Computed values

Nb substituting for Hf in a TiN(001)/monoclinic HfO2(010)/TiN(001) stack, within the monoclinic HfO2 layer, d = 3.1 Å from the electrode's outermost plane, interface 1, 7 O neighbours, 9.4×10¹³ cm^-2; PBEsol (remark: one site in one model; includes another atom's leaving its site); number of Bader electrons that the electrode gains from the defect: 0.00; Bader charge of the Nb atom: 2.43 e